Simulation summary

GaAl7N8 (gallium aluminum nitride) (Cm, #8), Sc_Ga defect, chemically ordered alloy, elemental reservoirs (Δμi = 0 for all species) / rev-vdW-DF2 with HSE06 band edges (remark: not checked against measurements) / defect formation energy E^f for a mid-gap Fermi level: -1.73 eV / preferred defect charge q with the electron chemical potential at mid-gap: 0.00 e
Ge, Nb_Ge defect, net charge +1, off-centre Nb in the optimised geometry, akin to an interstitial with an adjacent vacancy, scattering by mobile carriers omitted / HSE06 (partly with r2SCAN force constants) + T-matrix and Boltzmann transport (remark: the same calculation in r2SCAN missed its lab check on dopants that give free carriers; rough, as it's largely extrapolated to long waves; rough, as its electronic state depends on the k-points; the force constants are rough) / κph (T = 300 K, n_def = 1 × 10²¹ cm⁻³): 12.9 W/(m·K)